First-principles data

## surface reaction between Al(CH3)2* and MoOCl3* giving Al(CH3)2Cl* and MoOCl2* on molybdenum (110)
harmonic transition-state theory on rev-vdW-DF2 results
remark: this method missed its lab check on barriers; further bonds break past the saddle
log10 of the forward rate constant in site⁻¹ s⁻¹ at 200 °C and unit coverages: 10.9
log10 of the forward rate constant in site⁻¹ s⁻¹ at 300 °C and unit coverages: 11.1
log10 of the forward rate constant in site⁻¹ s⁻¹ at 400 °C and unit coverages: 11.3
lg(k_rev/s⁻¹) at 300 °C, site-normalised, unit coverages: 12.3

## CF2* → CF* + F* on Rh(211)
harmonic transition-state theory on optB88-vdW//rev-vdW-DF2 results
remark: the same calculation in rev-vdW-DF2 missed its lab check on barriers
log10 k_f(200 °C) in s⁻¹: 6.4
log10 k_f(300 °C) in s⁻¹: 7.5
log10 k_f(400 °C) in s⁻¹: 8.3
lg(k_rev/s⁻¹) at 300 °C, site-normalised, unit coverages: 0.0

## process *cyclo-C5H5 → *CHCHCHCHCH on the Ru(0001) facet
harmonic transition-state theory on rev-vdW-DF2 results
remark: this method missed its lab check on barriers
log10 k_f(200 °C) in s⁻¹: 3.7
log10 k_f(300 °C) in s⁻¹: 5.2
log10 k_f(400 °C) in s⁻¹: 6.3
log10 of the reverse rate coefficient in s⁻¹ at 300 °C: 4.2

## the reaction Ir(Cp)* + O* → Ir* + cyclo[CH(O)CHCHCHCH]* on Ir(211)
harmonic transition-state theory on RPBE//rev-vdW-DF2 results
remark: the saddle is only one stage's, and another may be higher; a much lower path may exist; DFT didn't follow the whole path
log10 of the forward rate constant in site⁻¹ s⁻¹ at 200 °C and unit coverages: -13.4
log10 of the forward rate constant in site⁻¹ s⁻¹ at 300 °C and unit coverages: -8.8
log10 of the forward rate constant in site⁻¹ s⁻¹ at 400 °C and unit coverages: -5.6
lg(k_rev/s⁻¹) at 300 °C, site-normalised, unit coverages: 0.9

## surface reaction MoO(OH)N(ads) → MoON(ads) + OH(ads) on Mo/N-terminated β-Mo2N(001)
harmonic transition-state theory on rev-vdW-DF2 results
remark: this method missed its lab check on barriers
log10 k_f(200 °C) in s⁻¹: 0.8
log10 k_f(300 °C) in s⁻¹: 2.8
log10 k_f(400 °C) in s⁻¹: 4.2
lg(k_rev/s⁻¹) at 300 °C, site-normalised, unit coverages: 9.5

## F loss from SiClF* to give SiCl* and F* on Si-terminated C49-TiSi2(021) (a axis shortest, b axis longest)
harmonic transition-state theory on r2SCAN+rVV10//rev-vdW-DF2 results
remark: the same calculation in rev-vdW-DF2 missed its lab check on barriers
log10 k_f(200 °C) in s⁻¹: 2.1
log10 k_f(300 °C) in s⁻¹: 3.9
log10 k_f(400 °C) in s⁻¹: 5.3
lg(k_rev/s⁻¹) at 300 °C, site-normalised, unit coverages: 2.3

## SiH2* dissociation to SiH* + H* over the hexagonal MoSi2(10-11) surface with Si termination
harmonic transition-state theory on optB88-vdW//rev-vdW-DF2 results
remark: the same calculation in rev-vdW-DF2 missed its lab check on barriers; no saddle was found on the path
log10 k_f(200 °C) in s⁻¹: 12.8
log10 k_f(300 °C) in s⁻¹: 13.0
log10 k_f(400 °C) in s⁻¹: 13.0
lg(k_rev/s⁻¹) at 300 °C, site-normalised, unit coverages: 8.4

## the reaction Al(CH3CH(CH2)CH3)3* + CoCl2* → Al(CH3CH(CH2)CH3)3Cl* + CoCl* on Al/Co-terminated CoAl(110)
harmonic transition-state theory on optB88-vdW//rev-vdW-DF2 results
remark: the same calculation in rev-vdW-DF2 missed its lab check on barriers; the program warned about an electronic state; only an estimate, as no saddle converged
log10 of the forward rate constant in site⁻¹ s⁻¹ at 200 °C and unit coverages: 12.3
log10 of the forward rate constant in site⁻¹ s⁻¹ at 300 °C and unit coverages: 12.3
log10 of the forward rate constant in site⁻¹ s⁻¹ at 400 °C and unit coverages: 12.2
lg(k_rev/s⁻¹) at 300 °C, site-normalised, unit coverages: 10.0

## elementary step Ti(NH2)Br* → TiBr* + NH2* on TiN(100) with mixed N/Ti termination
harmonic transition-state theory on RPBE//rev-vdW-DF2 results
log10 k_f(200 °C) in s⁻¹: -4.4
log10 k_f(300 °C) in s⁻¹: -1.3
log10 k_f(400 °C) in s⁻¹: 0.8
lg(k_rev/s⁻¹) at 300 °C, site-normalised, unit coverages: 12.8